Calculated properties

## B₃In₂N₅ (C2)
PBE0 results
calculated direct band gap: 4.462 eV

## Al₂B₆Ni (C2/m)
GGA-PBEsol results
mass density: 4.002 g cm⁻³
average nearest-neighbour interatomic distance: 1.914 Å
unit-cell edge length a: 8.183 Å
b: 2.986 Å
c: 6.081 Å
lattice angle β of the conventional cell: 97.49 °